Computed values

Ga3AuRu2 [P4/mmm] was studied in r2SCAN, where its formation energy equals -0.3 eV per atom.